DFT results

[MACE-MPA-0 (machine-learned potential)] CdSnP2 (R3m): bulk modulus B0 = 53 GPa